DFT results

| crystal | space group | functional | result |
|---|---|---|---|
| LaAu$_4$Sn$_3$ | #123 | PET-OMat-S (machine-learned potential) | lowest optical phonon at the zone centre (negative if imaginary) -44.33 cm⁻¹ |
| Sb$_4$MnSe$_8$ | #166 | hybrid DFT (HSE06) | largest spin moment on one atom 4.308 μB |